DFT results

Formula; Space group; Functional; ΔEf [eV atom⁻¹]
LaBiO2S; P3m1; DFT (r2SCAN); -2.2
Ba4Ir2CuZn; P-6m2; r²SCAN+rVV10; -0.2
BaZnSnS4; Fdd2; r²SCAN+rVV10; -1.2
Ba2Pt3O8; R-3m; DFT (r2SCAN); -1.4
Y11Cu4Zn9; Cmmm; DFT (r2SCAN); -0.3
Li4ZnCl6; Cc; DFT (r2SCAN); -1.8
MnHf3N4; I4/mmm; DFT (r2SCAN); -1.6
KSbSiS4; P2_1/c; r²SCAN+rVV10; -0.9
Cs6Au2ICl3; C2/m; r²SCAN+rVV10; -1.5
Heusler ScNi2Sn; -; DFT (r2SCAN); -0.5
La2C2F; C2/c; DFT (r2SCAN); -1.5
Na3Np2VN6; C2/m; DFT (r2SCAN); -1.0
Cs2ReCl5F; I4mm; r²SCAN+rVV10; -1.9
V3SBr7; Cm; r²SCAN+U+rVV10; -1.0
Eu8(CN)(CN2)3I9; P3m1; r²SCAN+rVV10; -1.4
Sc2MgRh; P4/mmm; DFT (r2SCAN); -0.5